At the DD-PBE0 on HSE06 geometries level, B on Al's site next to interstitial N in wurtzite AlN [P63mc] (charge 0, spin 1/2, about Cs symmetry, nucleus: Al with 5 N at 1.86 to 2.28 Å, 2.28 Å from the atom with the most spin, mean of 2 alike) shows an e²qQ/h of ²⁷Al of 9.45 MHz and an atomic spin population (Voronoi partitioning) of 0.018 electrons.